Simulation summary

Task: estimate the transition-state theory on optB88-vdW//r2SCAN+rVV10 result for the reaction Ru(tmm)(CO)3 → Ru(tmm)(CO)2* + CO (Ru(tmm)(CO)3 = tricarbonyl(trimethylenemethane)ruthenium) at a full inhibitor layer of 1,3-dimethylimidazol-2-ylidene (bound by IMe + H* → C5H9N2*; 0.7 per nm²) on methylated amorphous SiO2 (a model of SiOCH), with 2.8 Si-CH3 and 1.4 OH per nm² (1.45 nm² cell, gas at 10 Pa) (remark: not checked against measurements; an unconfirmed saddle; one patch of a glass that a learned potential made; the slab may have a lower form; with estimated vibrations).
Answer: k_B T² d ln k/dT for the reaction from the adsorbed state at 250 °C 1.55 eV, log10 of the first-order rate constant for reaction of the adsorbed species, in s⁻¹, at 250 °C -1.9, base-10 logarithm of the reverse rate coefficient in s⁻¹ at 250 °C 9.1 and log10 of the reactive sticking probability at 250 °C -13.9